Computed values

At the r2SCAN+rVV10 level, BiGeTaO6 (P-1) shows a volume of 12.9 Å³ per atom.
At the r2SCAN+rVV10 level, NaAgS (Cmcm) shows a volume of 20.3 Å³ per atom.